Computed values

| compound | symmetry | case | functional | result |
|---|---|---|---|---|
| FK5O16Pr4Si4 | I-4, tetragonal | temp. 600 K | r2SCAN | lattice thermal conductivity 1.3 W/(m K); isotopically pure lattice thermal conductivity 1.3 W/(m K); lattice thermal conductivity in 100 nm grains 1.2 W/(m K); lattice thermal diffusivity 0.50 mm²/s; isochoric heat capacity 2.67 MJ/(m³ K); heat capacity weighted anharmonic linewidth percent of frequency 4.7 |
| La3O6Sc | R-3, rhombohedral | temp. 600 K | r2SCAN | frequency below which heat is carried in 100 nm grains (50%) 56 cm-1; frequency below which heat is carried in 100 nm grains (90%) 143 cm-1 |
| LaMg2Sb2 | P-3m1 | - | r2SCAN | plasma energy (a) 3.9 eV; plasma energy (c) 0.98 eV |
| jeppeite (K2O13Ti6) | C2/m, monoclinic | - | r2SCAN | mean on site force constant (K) 45 N/m; mean on site force constant (Ti) 376 N/m; mean on site force constant (O) 214 N/m |
| HoRbS2 | R-3m, rhombohedral | - | r2SCAN+rVV10 | isochoric specific heat at 298 K 0.299 J/(g K) |
| FNSi2Sr6 | Fm-3m, cubic | free holes | HSE06 + SOC | Seebeck coefficient at 900 K (doping 1e+18 per cm³) 121 μV/K; Seebeck coefficient at 900 K (doping 1e+19 per cm³) 289 μV/K; Seebeck coefficient at 900 K (doping 1e+20 per cm³) 165 μV/K; Seebeck coefficient at 900 K (doping 1e+21 per cm³) 61 μV/K |
| ordered In0.5Ga1.5O3 | P-1, triclinic | electrons in the conduction band | HSE06 + SOC | Seebeck coefficient at 900 K (doping 1e+18 per cm³) -465 μV/K; Seebeck coefficient at 900 K (doping 1e+19 per cm³) -271 μV/K; Seebeck coefficient at 900 K (doping 1e+20 per cm³) -106 μV/K |
| B2BeC2 | Pmmn, orthorhombic | - | r2SCAN | energy above hull 12 meV/atom; cohesive energy 6.43 eV/atom; density 2.33 g/cm³ |
| MnS14Si2Y6 | P3, trigonal | - | r2SCAN | energy above hull 0.0 meV/atom; cohesive energy 5.30 eV/atom; density 3.80 g/cm³ |
| Cu7O12Y | Im-3, cubic | - | r2SCAN and PBEsol+U | static dielectric constant 48 |
| BiInTe2 | R3m, rhombohedral | free holes | HSE06 + SOC | Seebeck coefficient at 900 K (doping 1e+18 per cm³) 14 μV/K; Seebeck coefficient at 900 K (doping 1e+19 per cm³) 24 μV/K; Seebeck coefficient at 900 K (doping 1e+20 per cm³) 97 μV/K; Seebeck coefficient at 900 K (doping 1e+21 per cm³) 88 μV/K |
| Al4LaRhSi2 | P4/mmm, tetragonal | - | r2SCAN | phonon energy below which half of the resistivity at 77 K lies 13 meV |